Task: estimate the DFT (r2SCAN) result for SnZnTl2F6 (R-3).
Answer: n-type DOS effective mass 2.5 m_e, N_c at room temperature 1e+20 cm⁻³, energy of the next conduction band above the lowest one 0.78 eV, hole effective mass 1.7 m_e, density of states effective mass of holes 5.5 m_e and effective DOS N_v (T = 300 K) 3.2e+20 cm⁻³

Task: estimate the DFT (r2SCAN) result for K3AuGe4 (Pmmn).
Answer: n-type DOS effective mass 1.0 m_e, N_c at room temperature 2.7e+19 cm⁻³, energy of the next conduction band above the lowest one 0.00 eV, hole effective mass 0.53 m_e, density of states effective mass of holes 2.3 m_e and effective DOS N_v (T = 300 K) 9e+19 cm⁻³

Task: estimate the DFT (r2SCAN) result for CCTO (calcium copper titanium oxide).
Answer: n-type DOS effective mass 6.9 m_e, N_c at room temperature 4.5e+20 cm⁻³, spacing of the two lowest conduction bands in the spin channel of the CBM 0.03 eV, hole effective mass 2.8 m_e, density of states effective mass of holes 6.9 m_e and effective DOS N_v (T = 300 K) 4.5e+20 cm⁻³

Task: estimate the r2SCAN+U result for CoNiY2O6 (P21/c).
Answer: n-type DOS effective mass 3.4 m_e, N_c at room temperature 1.6e+20 cm⁻³, spacing of the two lowest conduction bands in the spin channel of the CBM 0.00 eV, energy distance to the bottom of the conduction band of opposite spin 0.53 eV, hole effective mass 1.1 m_e and density of states effective mass of holes 1.1 m_e